Simulation summary

According to HSE06@PBE, Sn2GeSiO8 (space group Cmmm) (uniaxially strained by -0.75% along [010]) has a computed band gap of 3.33 eV.